DFT results

RbNa2Sc3Te6 [Cm]; PBEsol; directional harmonic mean hole mass ⟨1/mh*⟩⁻¹ 0.283 mₑ; modulus of rigidity (Hill average) 16.78 GPa; VRH Young's modulus 43.15 GPa; νH 0.286; longitudinal sound velocity vl (polycrystalline) 3.438 km s⁻¹
PbCdSTe [P3m1]; r²SCAN; directional harmonic mean hole mass ⟨1/mh*⟩⁻¹ 0.455 mₑ